DFT results

At the optB88-vdW on rev-vdW-DF2 geometries level, an ordered monolayer of the carboxylic acid C9H18O2 (R-COOH → RCOO* + ½ H2, R = octyl) on bare Co(0001) (3.81 molecules per nm², 1 per cell) (remark: this kind of calculation missed its lab check; such changes were mostly too negative; noisy by about 0.05 eV) shows a work function change upon coating of -1.35 eV.
According to HSE06, the iridium interstitial in beta-Si3N4 (μ_tot(q = +2) = 1 μB, μ_tot(q = +1) = 2 μB) (remark: a lower electronic state was found; the carrier changes its orbital on the way; from an extrapolated curve; such barriers missed their lab check, and real ones can be far lower) has a ΔE_b for hole capture, q = +1 (classical, from potential energy curves along the configuration coordinate) of 0.03 eV.
According to RPBE//rev-vdW-DF2, the surface reaction MoH(CO)3_ads → MoH(CO)2_ads + CO_ads over Mo(110) has a barrier height from the adsorbed reactant to the transition state of 0.15 eV.
According to RPBE//rev-vdW-DF2, the H-transfer step from adsorbed CH2CHC(O)CHCCHC to the Ni(111) surface, CH2CHC(O)CHCCHC* → CHCHC(O)CHCCHC* + H* has a barrier height from the adsorbed reactant to the transition state of 1.00 eV.
According to transition-state theory on optB88-vdW//r2SCAN+rVV10, tetrakis(dimethylamido)hafnium adsorbed on a full inhibitor layer of 1,3-dimethylimidazol-2-ylidene (bound by IMe → C5H7N2* + ½ H2; 3.4 per nm²), less one molecule per cell, on clean (110) facet of W (1.48 nm² surface unit cell) (remark: not checked against measurements; with estimated vibrations) has an Arrhenius activation energy for molecular desorption (250 °C) of 1.06 eV, a log10[k_des,mol (s⁻¹)] at 150 °C of 6.4, a log10[k_des,mol (s⁻¹)] at 250 °C of 8.8 and a log10[k_des,mol (s⁻¹)] at 350 °C of 10.5.
According to r2SCAN on HSE06 geometries, a vacant gallium site paired with a boron-for-gallium substitution in GaN (charge -2, spin 1/2, about C1 symmetry, nucleus: Ga with 4 N at 1.93 to 2.00 Å, 2.0 Å from the atom with the most spin) has a net spin within the atom's Voronoi cell of -0.007 electrons.
At the LAK on r2SCAN geometries level, an In atom (bonded to 6 O at 2.10 to 2.51 Å) in underdense amorphous InGaZnO4 of density 5.24 g/cm³ (defect-free, melt-quenched sample 2) (remark: such values missed their lab check, which had only other elements; a learned potential made the glass) shows a ¹¹⁵In quadrupolar coupling constant C_Q of 175 MHz.
According to transition-state theory on PBEsol with r2SCAN+rVV10's prefactor, an isolated O atom adsorbed on the clean α-Al2O3(0001) surface (remark: the same calculation in r2SCAN+rVV10 missed its lab check on barriers) has a surface-diffusion hop rate per path, lowest-barrier direction, 25 °C of 1.1e-10 s⁻¹, a surface-diffusion hop rate per path, lowest-barrier direction, 100 °C of 4.8e-06 s⁻¹, a surface-diffusion hop rate per path, lowest-barrier direction, 250 °C of 0.91 s⁻¹ and a surface-diffusion hop rate per path, lowest-barrier direction, 400 °C of 770 s⁻¹.
At the r²SCAN level, a Ga atom (bonded to 4 O; 3.25 Å from the defect) at interstitial H (charge -1; as H on metal; nearest metals In at 1.9 Å, In at 2.0 Å, In at 2.4 Å, Ga at 2.7 Å and Ga at 3.2 Å) in amorphous In-Ga mixed oxide with a molar In-to-Ga ratio of 2:1 (remark: such values missed their lab check; a learned potential made the glass; usually not the lowest form at this charge; the sign means little, as η is near 1) shows a ⁷¹Ga quadrupolar coupling constant C_Q of 8.8 MHz and a quadrupole asymmetry parameter η of 0.94.
At the rev-vdW-DF2//r2SCAN+rVV10 level, the reaction 1/2 Cl2(g) → Cl(surface) on initially bare Si(100), with buckled dimers (p(2×2)), after adsorbing 1.7 Cl per nm² (1.18 nm² cell) (remark: r2SCAN+rVV10 missed its lab check on metals) shows an average ΔE of reaction over the coverage range from zero to the present coverage of -2.60 eV.
At the transition-state theory on rev-vdW-DF2//r2SCAN+rVV10 level, acetylacetone (enol) adsorbed on amorphous Ta2O5 with 4.7 OH per nm² (1.27 nm² cell, gas at 10 Pa) (remark: not checked against measurements; one patch of a glass that a learned potential made; the slab has a lower form) shows a log10 θ_mol,eq (fractional, non-reactive) at 250 °C of -4.3.
At the BEEF-vdW on rescaled rev-vdW-DF2 geometries level, a single nitrogen solute atom on a substitutional site 0.3 Å below the (10-11) surface of ruthenium (optimized geometry has N off its nominal site) (remark: the same calculation in rev-vdW-DF2 missed its lab check on pure metals) shows a ΔE_sub (N from NH3(g) − 3/2 H2(g), Ru to Ru(s)) of 1.28 eV and an energy of segregation from the corresponding site 4.4 Å deep to this site (negative if favorable) of -2.89 eV.